Compound; Case; Theory; Remark; Direct multiphonon-emission cross section for valence-band hole capture at 300 K, q = 0 [cm²]; Direct multiphonon-emission cross section for valence-band hole capture at 150 K, q = 0 [cm²]; Direct multiphonon-emission cross section for valence-band hole capture at 450 K, q = 0 [cm²]; Nonradiative hole capture coefficient at 300 K, direct multiphonon emission, for a centre initially in charge state 0 [cm³/s]; Ea(σp) near 300 K, q = 0 before capture [eV]
4H-silicon carbide; substitutional Ag on the Si site (Ag_Si), hexagonal Si site, spin moment 2 μB in charge state +1 and 3 μB in charge state 0; HSE06 + one-dimensional multiphonon theory; such values missed their lab check badly, and real capture can be far faster; 6.9e-15; 9.2e-15; 5.9e-15; 6.3e-08; -0.01